| Formula | Space group | System | Method | Remark | Result |
|---|---|---|---|---|---|
| TiPd3Zn2 | No. 123 | (101) face, 11.0 Å film | r²SCAN | - | N(E) within ~0.2 eV of EF 0.464 states/eV per atom; spin polarization around the Fermi energy 22.97 %; maximum local spin moment 0.893 μ_B |
| Sc3PtGa2Al3 | P-62m | (10-10) surface, 11.5 Å film | v2-sregTM | - | N(E) within ~0.2 eV of EF 0.622 states/eV per atom |
| Fe3Ir | No. 166 | - | r²SCAN | - | N(E) within ~0.2 eV of EF 0.422 states/eV per atom; mean Fermi speed 5.103 10⁵ m/s; spin polarization around the Fermi energy -23.82 %; maximum local spin moment 2.888 μ_B |
| Nb8Ru | No. 139 | (101) face, 6.1 Å film | HSE | - | N(E) within ~0.2 eV of EF 0.782 states/eV per atom |
| URh2Ge2 | No. 129 | (100) face, 6.2 Å film | GGA-PBEsol | not the ground state | N(E) within ~0.2 eV of EF 1.786 states/eV per atom; spin polarization around the Fermi energy 61.59 %; maximum local spin moment 2.180 μ_B |
| CaPt2GaSi | No. 129 | (100) face, 6.2 Å film | GGA-PBEsol | - | N(E) within ~0.2 eV of EF 0.441 states/eV per atom |
| Pt2AuZn6 | No. 12 | - | HSE | - | N(E) within ~0.2 eV of EF 0.210 states/eV per atom |
| YPtPdIn | - | (110)-oriented film, about 12 Å thick | GGA-PBEsol | - | N(E) within ~0.2 eV of EF 0.541 states/eV per atom |
| MgAuIn | - | (110) film, about 9 Å thick, with Cu for the outermost Au | vdW-DF3-opt1 | - | N(E) within ~0.2 eV of EF 0.384 states/eV per atom |
| LaZn2As2 | - | (10-11)-oriented film, about 10 Å thick (on the ordered crystal's own axes), with Ga for the outermost Zn | GGA-PBEsol | - | N(E) within ~0.2 eV of EF 0.261 states/eV per atom |
| PtNi2 | No. 12 | (100) face, 15.4 Å film | r²SCAN | - | N(E) within ~0.2 eV of EF 0.883 states/eV per atom; spin polarization around the Fermi energy -71.51 %; maximum local spin moment 1.079 μ_B |
| Zr2Ni2Au | No. 127 | - | r²SCAN | - | N(E) within ~0.2 eV of EF 0.594 states/eV per atom |